DFT results

With HSE06, we obtain for Sr2AuP (space group R3m) (on the lattice of Ba2AuP) an electron effective mass m* of 0.45 m₀.

Calculations on RbIn2GaI4 (space group P2/m) with GAM (remark: doubtful) yield an electron effective mass m* of 0.38 m₀.